| Compound | System | Theory | Remark | Result |
|---|---|---|---|---|
| MoOF$_{4}$-reacted amorphous WO$_{3}$ (4.1 OH/nm², tungsten native-oxide model), i.e. after O-H* + MoOF$_{4}$ → O-MoOF$_{3}$* + HF | reaction MoOF3* + H2 → MoHOF2* + HF, in-plane cell area 1.46 nm², pressure of the gas 10 Pa | transition-state theory on HSE06-D3(BJ)//r²SCAN+rVV10 | not checked against measurements; one patch of a glass that a learned potential made; the precursor's own reaction is doubtful | log10 of the net rate per site in s⁻¹, ignoring competing reactions (150 °C) -13.9; log10 of the net rate per site in s⁻¹, ignoring competing reactions (250 °C) -10.7; log10 of the net rate per site in s⁻¹, ignoring competing reactions (350 °C) -8.6; log10 of the net rate per site in s⁻¹, ignoring competing reactions (450 °C) -7.0 |
| amorphous SiO$_{2}$ surface bearing 4.1 OH groups per nm² | reaction O-H* + Ru(tmm)(CO)3 → O-Ru(CO)3(tmm·H)* (Ru(tmm)(CO)3 = tricarbonyl(trimethylenemethane)ruthenium) at a full inhibitor layer of 1,3-diisopropylimidazol-2-ylidene (bound by IiPr + H* → C9H17N2*; 0.7 per nm²), in-plane cell area 1.45 nm², pressure of the gas 10 Pa | transition-state theory on HSE06-D3(BJ)//r²SCAN+rVV10 | not checked against measurements; one patch of a glass that a learned potential made; the slab has a lower form; with estimated vibrations | Arrhenius activation energy of the reaction from the adsorbed state (250 °C) 1.08 eV; log10 of the rate constant of the reaction from the adsorbed state in s⁻¹ (250 °C) 2.3; log10 of the reverse rate constant in s⁻¹ (250 °C) 2.6; log10 of the forward rate per site in s⁻¹, ignoring the reverse reaction (250 °C) -5.4 |
| clean tungsten (110) surface | reaction Ta(NtBu)(NMe2)3 → C10H26N4Ta* + H* (by C-H scission; Ta(NtBu)(NMe2)3 = (tert-butylimido)tris(dimethylamido)tantalum) at a full inhibitor layer of butanethiol (bound by BuSH → C4H9S* + ½ H2; 6.1 per nm²), simulation cell cross-section 1.48 nm² | rev-vdW-DF2//r²SCAN+rVV10 | not checked against measurements; from a constrained structure, not a true saddle | transition-state energy (relative to the separated reactants) 6.33 eV; activation barrier (from the adsorbed state) 6.85 eV; shift of the transition-state energy by the inhibitor (inhibited less uninhibited surface, each at its best site) 9.71 eV |
| amorphous HfO$_{2}$ surface bearing 6.7 OH groups per nm² | reaction C2F3O2* + H2O → CF3COOH + OH* at a full inhibitor layer of CF3COOH (bound by CF3COOH + OH* → C2O2F3* + H2O; 4.2 per nm²), simulation cell cross-section 1.19 nm² | r²SCAN+rVV10 | this method missed its lab check on layers' densities and losses; one patch of a glass that a learned potential made | reaction energy (from the separated reactants to the adsorbed products) 0.18 eV; reaction energy (from the separated reactants to the separated products) 1.21 eV |
| amorphous Al$_{2}$O$_{3}$ surface bearing 7.2 OH groups per nm² | reaction C6H15OSi* + H2 → C6H16OSi + H* at a full inhibitor layer of butyl(dimethylamino)dimethylsilane (bound by SiMe2(nBu)(NMe2) + H* → SiC6H15* + C2H7N; 2.7 per nm²), simulation cell cross-section 1.11 nm² | r²SCAN+rVV10 | one patch of a glass that a learned potential made; the slab has a lower form | Bader charge of the reacting Al atom at the transition state 2.58 e; Bader charge of the reacting O atom at the transition state -1.53 e |
| a-MoO$_{3}$ surface (4.1 OH nm⁻²) representing the native oxide of molybdenum | tricarbonyl(trimethylenemethane)ruthenium adsorbed on a full inhibitor layer of butanethiol (bound by BuSH + OH* → C4H9S* + H2O; 4.1 per nm²), less one molecule per cell,, in-plane cell area 1.46 nm², pressure of the gas 10 Pa | transition-state theory on rev-vdW-DF2//r²SCAN+rVV10 | not checked against measurements; one patch of a glass that a learned potential made; with estimated vibrations | log10 of the equilibrium fractional coverage by the intact molecule, ignoring reactions (250 °C) -7.7 |
| clean ruthenium (0001) surface | reaction [C7H5O2]* + Ru(tmm)(CO)3 → [C7H5O2]Ru(tmm)(CO)2* + CO (Ru(tmm)(CO)3 = tricarbonyl(trimethylenemethane)ruthenium) at a full inhibitor layer of benzoic acid (bound by PhCOOH → C7H5O2* + ½ H2; 1.9 per nm²), in-plane cell area 1.57 nm², pressure of the gas 10 Pa | transition-state theory on rev-vdW-DF2//r²SCAN+rVV10 | not checked against measurements; an unconfirmed saddle; with estimated vibrations | log10 of the net rate per site in s⁻¹, ignoring competing reactions (150 °C) -16.9; log10 of the net rate per site in s⁻¹, ignoring competing reactions (250 °C) -13.9; log10 of the net rate per site in s⁻¹, ignoring competing reactions (350 °C) -11.8 |
| (0001) surface of β-Si$_{3}$N$_{4}$ bearing 6.0 chlorine atoms and 6.0 NH groups per square nanometer | reaction Ru(dmbd)(CO)3 → Ru(dmbd)(CO)2* + CO (Ru(dmbd)(CO)3 = tricarbonyl(2,3-dimethylbutadiene)ruthenium), simulation cell cross-section 1.50 nm² | ωB97M-V//r²SCAN+rVV10 | not checked against measurements | reaction energy (from the separated reactants to the adsorbed products) 0.72 eV; reaction energy (from the separated reactants to the separated products) 0.85 eV; desorption energy of the gaseous product 0.13 eV |
| wurtzite CoO(0001) with 5.7 bridging OH per nm² (a model of cobalt's native oxide) | MoO2Cl2 adsorbed on a full inhibitor layer of 3-hexyne (bound by hexyne + H* → C6H11*; 2.8 per nm²), less one molecule per cell,, 1.40 nm² cell | HSE06-D3(BJ)//r²SCAN+rVV10 | not checked against measurements; includes a rearrangement of the surface | molecular adsorption energy (negative if bound) -2.06 eV |
| clean platinum (111) surface | reaction MoCl5 → MoCl4* + Cl* at a full inhibitor layer of butanal (bound by butanal → C4H7O* + ½ H2; 5.4 per nm²), simulation cell cross-section 1.67 nm² | r²SCAN+rVV10 | the inhibitors move aside, over an unknown barrier; the reference layer relaxed to a lower form | Bader charge of the reacting Pt atom at the transition state 0.09 e; Bader charge of the reacting Mo atom at the transition state 1.84 e; Bader charge of the reacting Cl atom at the transition state -0.57 e |
| Si(100)-(2×1) surface with one OH and one H per dimer and all OH groups aligned on one side of the row | reaction O-H* + Ru(tmm)(CO)3 → O-Ru(CO)3(tmm·H)* (Ru(tmm)(CO)3 = tricarbonyl(trimethylenemethane)ruthenium), in-plane cell area 1.18 nm², pressure of the gas 10 Pa | transition-state theory on ωB97M-V//r²SCAN+rVV10 | r2SCAN+rVV10 missed its lab check on sticking probabilities | Arrhenius activation energy of the reaction from the adsorbed state (250 °C) 1.23 eV; log10 of the rate constant of the reaction from the adsorbed state in s⁻¹ (250 °C) 0.4; log10 of the reverse rate constant in s⁻¹ (250 °C) 0.9; log10 of the forward rate per site in s⁻¹, ignoring the reverse reaction (250 °C) -8.0 |
| Ge(100)-(2×1):H with one H per dimer atom | reaction Ge-H* + MoO2Cl2 → Ge-(MoO2Cl2·H)*, simulation cell cross-section 1.28 nm² | r²SCAN+rVV10 | this method missed its lab check on barriers | activation barrier (from the adsorbed state) 0.80 eV; transition-state energy (relative to the separated reactants) 0.33 eV |
| distorted cubic TaN(100), bare | HfCl4 adsorbed on a full inhibitor layer of ethanol (bound by EtOH → C2H5O* + ½ H2; 7.8 per nm²), simulation cell cross-section 1.54 nm² | rev-vdW-DF2//r²SCAN+rVV10 | not checked against measurements; its electronic state is in doubt; the ideal slab's distortion is peculiar to this cell | molecular adsorption energy (negative if bound) -0.32 eV |
| clean copper (111) surface | reaction Hf(OiPr)4 → C12H27HfO4* + H* (by C-H scission; Hf(OiPr)4 = tetraisopropoxohafnium) at a full inhibitor layer of acetic acid (bound by AcOH → C2H3O2* + ½ H2; 6.7 per nm²), in-plane cell area 1.48 nm², pressure of the gas 10 Pa | transition-state theory on r²SCAN+rVV10 | not checked against measurements; the inhibitors move aside, over an unknown barrier; with estimated vibrations | Arrhenius activation energy of the reaction from the adsorbed state (250 °C) 2.52 eV; log10 of the prefactor of the reaction from the adsorbed state in s⁻¹ (250 °C) 12.5; log10 of the rate constant of the reaction from the adsorbed state in s⁻¹ (250 °C) -11.8; log10 of the reaction probability per collision (250 °C) -24.8 |
| pristine (100) surface of TiN | reaction [C3H3N2]* + Ru(tmm)(CO)3 → [C3H3N2]Ru(tmm)(CO)2* + CO (Ru(tmm)(CO)3 = tricarbonyl(trimethylenemethane)ruthenium) at a full inhibitor layer of imidazole (bound by imidazole → C3H3N2* + ½ H2; 3.9 per nm²), less one molecule per cell,, in-plane cell area 1.78 nm², pressure of the gas 10 Pa | transition-state theory on r²SCAN+rVV10 | not checked against measurements; an unconfirmed saddle; with estimated vibrations | log10 of the net rate per site in s⁻¹, ignoring competing reactions (150 °C) -3.3; log10 of the net rate per site in s⁻¹, ignoring competing reactions (250 °C) -2.7; log10 of the net rate per site in s⁻¹, ignoring competing reactions (350 °C) -2.6 |
| OH/H-terminated Si$_{0.5}$Ge$_{0.5}$(100) (Si-OH and Ge-H on every dimer, alternating from side to side along the row) | tricarbonyl(trimethylenemethane)ruthenium adsorbed, simulation cell cross-section 1.22 nm² | transition-state theory on rev-vdW-DF2//r²SCAN+rVV10 | not checked against measurements; one random arrangement of the alloy | log10 of the rate constant of molecular desorption in s⁻¹ (150 °C) 12.2 |
| hydroxylated monoclinic ZrO2(-111), with 4.5 bridging OH per nm², carrying the product of Ru(chd)(CO)3 → Ru(chd)(CO)2* + CO | reaction Ru(chd)(CO)2* + H2 → RuH(CO)2(chd·H)*, in-plane cell area 1.33 nm², pressure of the gas 10 Pa | transition-state theory on HSE06-D3(BJ)//r²SCAN+rVV10 | not checked against measurements; other bonds change too; the adsorbed and transition states count from slightly different forms of the surface; the path runs on past a lower product; the product can fall back, so it assumes a further step that takes 1 s; the reference surface relaxed to a lower form; the saddle may be that of another motion; with estimated vibrations | log10 of the net rate per site in s⁻¹, ignoring competing reactions (150 °C) -16.0; log10 of the net rate per site in s⁻¹, ignoring competing reactions (250 °C) -14.9; log10 of the net rate per site in s⁻¹, ignoring competing reactions (350 °C) -14.1; log10 of the net rate per site in s⁻¹, ignoring competing reactions (450 °C) -13.5 |
| clean molybdenum (110) surface | reaction [C2H5O]* + Ru(tmm)(CO)3 → [C2H5O]Ru(tmm)(CO)2* + CO (Ru(tmm)(CO)3 = tricarbonyl(trimethylenemethane)ruthenium) at a full inhibitor layer of ethanol (bound by EtOH → C2H5O* + ½ H2; 5.9 per nm²), less one molecule per cell,, in-plane cell area 1.54 nm², pressure of the gas 10 Pa | transition-state theory on r²SCAN+rVV10 | not checked against measurements; a lower path may exist; from a constrained structure, not a true saddle; the reference layer relaxed to a lower form; the top may be a constrained point on the way into the layer; with estimated vibrations | log10 of the net rate per site in s⁻¹, ignoring competing reactions (150 °C) -6.1; log10 of the net rate per site in s⁻¹, ignoring competing reactions (250 °C) -5.4; log10 of the net rate per site in s⁻¹, ignoring competing reactions (350 °C) -5.0 |
| hydroxylated rutile SnO$_{2}$(110) surface, terminal OH density 4.7 nm⁻² and bridging OH density 4.7 nm⁻² | reaction O-H* + MoCl5 → O-MoCl4* + HCl, in-plane cell area 1.29 nm², pressure of the gas 10 Pa | transition-state theory on r²SCAN+rVV10 | this method missed its lab check on sticking probabilities; includes a surface proton's move; other bonds change too; sensitive to the slab's thickness; the saddle may be that of another motion | Arrhenius activation energy of the reaction from the adsorbed state (250 °C) 0.77 eV; log10 of the prefactor of the reaction from the adsorbed state in s⁻¹ (250 °C) 13.3; log10 of the rate constant of the reaction from the adsorbed state in s⁻¹ (250 °C) 5.9 |
| amorphous RuO$_{2}$ film on Ru(0001) bearing 3.8 OH/nm² (model of the native oxide on Ru) | reaction Ru(EtCp)2 → C14H17Ru* + H* (by C-H scission, on the surface's metal atoms; Ru(EtCp)2 = bis(ethylcyclopentadienyl)ruthenium) at a full inhibitor layer of aniline (bound by aniline + OH* → C6H6N* + H2O; 3.8 per nm²), less one molecule per cell,, in-plane cell area 1.57 nm², pressure of the gas 10 Pa | transition-state theory on rev-vdW-DF2//r²SCAN+rVV10 | not checked against measurements; its electronic state is in doubt; one patch of a glass that a learned potential made; other bonds change too; the inhibitors move aside, over an unknown barrier; with estimated vibrations | Arrhenius activation energy of the reaction from the adsorbed state (250 °C) 1.09 eV; log10 of the rate constant of the reaction from the adsorbed state in s⁻¹ (250 °C) 3.0; log10 of the reverse rate constant in s⁻¹ (250 °C) 9.8; log10 of the forward rate per site in s⁻¹, ignoring the reverse reaction (250 °C) -1.4 |
| unpassivated (010)-oriented NiSi (Pnma axes, with b the smallest lattice constant) | reaction [C4H9S]* + Ru(tmm)(CO)3 → [C4H9S]Ru(tmm)(CO)2* + CO (Ru(tmm)(CO)3 = tricarbonyl(trimethylenemethane)ruthenium) at a full inhibitor layer of butanethiol (bound by BuSH → C4H9S* + H*; 4.4 per nm²), less one molecule per cell,, simulation cell cross-section 1.13 nm² | rev-vdW-DF2//r²SCAN+rVV10 | not checked against measurements; a spectator ligand has slipped on or left its metal; other bonds change too; the reference layer relaxed to a lower form; the slab has a lower form | reaction energy (from the separated reactants to the adsorbed products) 1.30 eV; reaction energy (from the separated reactants to the separated products) 2.92 eV |